DFT results

When the (10-17) surface of MgHfAs2 [R-3m] is calculated with DFT-r2SCAN, the electron work function is 4.16 eV.

When BeLiPt2 [Fm-3m, cubic] is calculated with DFT-r2SCAN, the ρ_calc is 14.51 g cm⁻³, the energy relative to competing phases is 20 meV atom⁻¹, the cohesive energy (E_coh) is 4.91 eV atom⁻¹ and the density of states at the Fermi level is 0.22 per eV per atom.

When B2C6Ta7 [P-3m1, trigonal] is calculated with revTPSS, the net magnetization is 0.00 Bohr magnetons per atom.

We ran DFT-HSE06 on DyS2Tl [R-3m, rhombohedral] and found that its ρ_calc is 6.82 g cm⁻³ and its energy relative to competing phases is -26 meV atom⁻¹.

We ran DFT-r2SCAN on Li2PrBO4 [I-42m] (remark: 4f moments left out) and found that its net magnetization is 0.00 Bohr magnetons per atom.

When Hg3Sb4Te4F28 [P-1] is calculated with r2SCAN+rVV10, the enthalpy of formation is -2.15 eV atom⁻¹.

We ran DFT-HSE06 on praseodymium oxytelluride (Pr2O2Te) [I4/mmm, tetragonal] (remark: 4f levels left out) and found that its theoretical lowest direct bandgap is 2.96 eV.

When Pb2Pt9Ta [P-3m1, trigonal] is calculated with revTPSS, the ρ_calc is 19.89 g cm⁻³ and the density of states at the Fermi level is 0.41 per eV per atom.